Calculated properties

[HSE06-D3(BJ) on r2SCAN+rVV10 geometries] one Cl atom on free-standing monolayer h-BN with a single B vacancy whose 3 rim atoms are replaced by O, where it lands: net spin moment = 1 μB, computed gap between the filled and empty levels at Γ (in a periodic sheet of 71 atoms) = 1.87 eV
[LAK ΔSCF on r2SCAN geometries] amorphous Ga-Zn oxide (Ga:Zn = 5:1), random atom, defect-free (remark: not checked against measurements; a learned potential made the glass): core-level O 1s binding-energy shift (relative to its element's mean in the defect-free film, mean over 64 sites) = -0.04 eV, core-level O 1s binding-energy shift (relative to its element's mean in the defect-free film, lowest of 64 sites) = -1.11 eV, core-level O 1s binding-energy shift (relative to its element's mean in the defect-free film, highest of 64 sites) = 0.87 eV, scatter (1σ) of the core-level O 1s binding-energy shift (over 64 sites) = 0.42 eV, core-level O 1s binding-energy shift (relative to its element's mean in the defect-free film, mean over the 27 sites where it's bonded to 2 Ga and 1 Zn) = -0.18 eV, core-level O 1s binding-energy shift (relative to its element's mean in the defect-free film, mean over the 26 sites where it's bonded to 3 Ga) = 0.13 eV
[a mean-field microkinetic model on optB88-vdW//rev-vdW-DF2 (worse than guessing on published processes)] thermal ALD of Ni on Ni(111) using NiCl2 and Zn(C2H5)2, doses: 10 Pa for 2 s then 100 Pa for 10 s, with 5 s purges (remark: this model missed its lab check; growth may be false or begin too cold, as the functionals may put it too far downhill; unlimited, CVD-like growth from an endless supply of gas, with solid C favoured): net Ni growth per cycle (400 °C) = 1.2 atoms/nm²
[r2SCAN+rVV10] ZnO(10-10)-supported Ni_5 (clean surface, wurtzite phase), lowest form found, unreacted with the surface (remark: this method missed its lab check; the intact adatom is only metastable): binding energy per atom against isolated adatoms (positive if bound) = 0.85 eV
[r2SCAN+rVV10//rev-vdW-DF2] BH3 adsorbed on Mo(321) with a precoverage of 3.0 (CH3)3CN nm⁻², 1.67 nm² cell (remark: the same calculation in rev-vdW-DF2 missed its lab check on clean surfaces; the layer rearranges into a lower form than its reference; the search may have missed a lower arrangement of the layer; the clean surface's cell may differ in width): change in adsorption energy from the clean surface (positive if weaker) = -0.25 eV
[HSE06 at r2SCAN's lattice] zinc-blende InP (F-43m), O on P's site next to interstitial H, charge +2, Cs symmetry, local vibrational mode: the 2nd highest of 5, a bend or wag of H across its bond to O (remark: the structure may be metastable in r2SCAN): harmonic wavenumber (64-site cell, one k-point) = 970 cm-1
[DFT-r2SCAN] amorphous gallium zinc oxide with an atomic Ga:Zn ratio of 2:1, Ga atom (bonded to 5 O; 2.54 Å from the defect) at interstitial H (charge -1; as a hydroxyl; nearest metals Zn at 2.2 Å, Zn at 2.5 Å, Ga at 2.5 Å, Ga at 2.7 Å and Ga at 2.7 Å) (remark: such values missed their lab check; a learned potential made the glass; the structure isn't a minimum in HSE06; metals trap two of the electrons; includes a lasting rearrangement of the glass): quadrupole coupling C_Q of ⁷¹Ga = 13.5 MHz, field-gradient asymmetry η = 0.58
[DFT-r2SCAN] rhombohedral YOF, Ag_Y (remark: a lower state may be missing; the spin is unsure): unpaired electrons (charge -4) = 0.0
[r2SCAN with semicore states] amorphous indium gallium oxide with an atomic In:Ga ratio of 1:1, In atom (bonded to 6 O at 2.07 to 2.36 Å), defect-free, quenched sample 8 (remark: such values missed their lab check, which had only other elements; a learned potential made the glass): quadrupole coupling C_Q of ¹¹⁵In = 188 MHz
[binary-encounter-Bethe (BEB) theory on Hartree-Fock orbitals with an ωB97M-V threshold] gaseous ZnCl(NMe2), name: chloro(dimethylamido)zinc (remark: this method missed its lab check): peak total electron-impact ionization cross section = 13.5 Å²
[DFT-HSE06] rutile GeO2, K_i (remark: a lower state may be missing; this method missed its lab check): highest stable charge = 1 e, lowest stable charge = 0.00 e
[CCSD(T)//ωB97X-D3(BJ)] gas-phase dissociation Mg(OH)(acac) → Mg(OH) + acac, acac: acetylacetonato (remark: not checked against measurements): bond dissociation energy at 0 K = 5.22 eV
[DFT-r2SCAN] TaSi2 (P6_222, #180), vacancy-assisted rhenium migration, on Ta's site, paired with a vacancy of Ta: Bader charge of Re (in the lowest state) = -0.58 e, magnetic moment of Re (in the lowest state) = 0 μB, relaxation volume (in the lowest state) = -9.9 Å³, shortest Re-Si distance (in the lowest state) = 2.56 Å, shortest Re-Ta distance (in the lowest state) = 3.21 Å
[DFT-r2SCAN] OsAl (Pm-3m, #221), helium trapped by the osmium vacancy, He next to 8 Al and 6 Os: shortest He-Al distance = 2.62 Å, shortest He-Os distance = 3.04 Å, distance of He from the nearest ideal Os site (a vacated one) = 0.00 Å
[r2SCAN+rVV10] freestanding (100)-oriented antipolar Pbca Hf0.5Zr0.5O2 thin film with a thickness of 6 cation layers, indexed on a 10.0 × 5.2 × 5.1 Å cell, Hf and Zr in alternate planes, with 2 × (O added as a peroxide) on each face per 27 Å² cell (remark: not checked against measurements): surface energy (mean of both faces, relative to the crystal and free O2 at 0 K) = 2.32 J/m², energy relative to the bulk monoclinic (P21/c) phase and free O2 at 0 K = 662.1 meV per cation, energy of the crystal that it was cut from relative to the bulk monoclinic (P21/c) phase = 21.6 meV per cation, magnitude of the difference between its faces' vacuum levels = 0.01 eV
[DFT-HSE06] wurtzite AlN (P63mc), Zr on Al's site next to Zr on Al's site, charge -1, spin 1/2, about Cs symmetry, nucleus: Zr with 5 N at 2.10 to 2.79 Å, part of the defect, 2.79 Å from the atom with the most spin (remark: hardly checked against measurements for such a metal; much of the isotropic part may be the PAW potential's error; the isotropic part is numerically unsure by about 3 MHz; the orbital term is left out, and may be large; the isotropic part lacks core polarization): isotropic ⁹¹Zr hyperfine coupling a = -13.7 MHz